Calculations on the C_i defect in C-type Y2O3 with r2SCAN with HSE06 band edges (remark: a lower state may be missing) yield a ZPL position for hole capture by a center of charge +1 of 3.00 eV, a lattice reorganization energy λ (h⁺ capture, initial q = +1) of 1.28 eV, an average phonon energy ⟨ħω⟩ for hole trapping at a defect of charge +1 of 85 meV, a lower limit of the Huang-Rhys parameter for hole capture at q = +1 of 15.0, a classical barrier for nonradiative hole capture in charge state +1 of 0.58 eV and a PL FWHM (300 K, hole capture, initial charge +1) of 0.80 eV.